Simulation summary

## Ti3Fe2Ga in P4/mmm
DFT-PBEsol results
formation enthalpy: -0.44 eV per atom

## Ba₃Br₅Cl in Amm2, No. 38
DFT-r2SCAN results
formation enthalpy: -2.69 eV per atom

## RuTiZr in I4mm, No. 107
SOGGA results
formation enthalpy: -0.42 eV per atom

## Cr₃NbC₄ in Pm-3m, No. 221
DFT-PBEsol results
formation enthalpy: 0.02 eV per atom

## Ni5ZnAl2 in Cmmm
SevenNet-l3i5 (machine-learned potential) results
formation enthalpy: -0.47 eV per atom

## Ga4Ge4Te3S in Pm
r²SCAN+rVV10 results
formation enthalpy: -0.33 eV per atom

## Ga₂MnO₄ in I-4, No. 82
DFT-r2SCAN results
formation enthalpy: -1.96 eV per atom

## Hf4NiZn in Cmmm
BLYP results
remark: doubtful: it includes the strain energy of another functional's geometry
formation enthalpy: -0.24 eV per atom

## Ag₃Na₃Sb₂ in R-3m, No. 166
MS1 results
formation enthalpy: -0.30 eV per atom

## Cu₃Zr in P6₃/mmc, No. 194
DFT-PBEsol results
formation enthalpy: -0.09 eV per atom

## Zn₂Hg₃Se₅ in R3m, No. 160
DFT-r2SCAN results
formation enthalpy: -0.46 eV per atom

## LaCoBN in P4/nmm
DFT-HSE06 results
formation enthalpy: -0.83 eV per atom

## Ga₂Fe₂S₅ in P-3m1, No. 164
DFT-r2SCAN results
remark: not the ground state; doubtful: it includes the strain energy of another functional's geometry
formation enthalpy: -0.62 eV per atom

## InNiRhMg in F-43m, No. 216
r²SCAN+rVV10 results
formation enthalpy: -0.38 eV per atom

## CaBa₂O₃ in Immm, No. 71
DFT (LDA) results
formation enthalpy: -2.87 eV per atom

## V₂GeN in P6₃/mmc, No. 194
PET-OMat-S (machine-learned potential) results
formation enthalpy: -0.76 eV per atom